Calculated properties

## CoPd3Ni4 (space group I4/mmm)
PET-OMat-S (machine-learned potential) results
remark: without LO-TO splitting
top optical phonon: 251 cm-1

## γ-brass Cu9In4, at a pressure of 2.5 GPa
PET-OMAD-S (machine-learned potential) results
volume: 14.0 Å³/atom

## HfRu2Cu (space group P4/mmm), at a pressure of 4 GPa
r2SCAN results
density of states within about 0.2 eV of the Fermi level: 1.036 states/eV per atom
mean Fermi velocity: 3.621 10⁵ m/s

## Na2AgTl3S6 (space group C2/m)
HSE06 results
calculated smallest direct gap: 1.050 eV

## antimony sesquioxide (space group P21/m), at a pressure of 8 GPa
r2SCANh results
calculated band gap: 3.03 eV
measured: Sb2O3 (phase not stated) at ambient pressure: band gap = 4.2 eV

## SrNiCuSi (space group P63mc)
PBEsol results
energy of formation: -0.42 eV/atom

## TaNi3 (space group Pm-3m), at the lattice parameters of TaRh3
mBEEF results
density of states within about 0.2 eV of the Fermi level: 1.456 states/eV per atom
mean Fermi velocity: 1.242 10⁵ m/s
spin polarisation near the Fermi level: 72.25 %
largest spin moment on one atom: 0.268 μB

## Rh2In2Sn (space group P-3m1)
PET-OMAD-S (machine-learned potential) results
energy of formation: -0.44 eV/atom